Computed values

Task: estimate the DFT (r2SCAN) result for Bi1 Cd1 Ni3 S2 (R-3m).
Answer: E_f -0.35 eV atom⁻¹

Task: estimate the r2SCAN+rVV10 result for Cu1 Ga2 I1 Se3 (Cm).
Answer: calculated Kane energy at the minimum direct band gap 0.92 eV

Q: What does r2SCAN+rVV10 give for S2 Se2 Sn1 Zr1 (P-3m1)?
A: The average volume per atom is 24.6 Å³/atom.

Task: estimate the DFT (r2SCAN) result for Pt1 Sn1 Zn1 (F-43m).
Answer: E_f -0.49 eV atom⁻¹

Task: estimate the r2SCAN, for the best-conducting or the mean polarisation result for N3 O3 Re2 Sr2 (R-3m).
Answer: E_pl of the lowest plasmon mode (best-conducting or average polarization) 2.67 eV

Task: estimate the DFT (r2SCAN) result for CaAuCd (Pnma).
Answer: flat-surface solar absorptance 33 %, Q_LSP (−ε′/ε″) at 350 nm 0.61, optical reflectance for 350 nm light 49 %, T_vis (daylight, 10 nm thick film) 27 % and ΔR between polarizations at 350 nm 21 points

Q: What does r2SCAN+rVV10 give for AuBiPo2 (R-3m)?
A: The E_f is -0.01 eV atom⁻¹.

Task: estimate the DFT (r2SCAN) result for ThAu2As2 (P-3m1).
Answer: E_f -0.67 eV atom⁻¹